Computed values

Calculations on V8Ni7Rh (space group #44) with PBEsol yield an E_f of -0.2 eV atom⁻¹.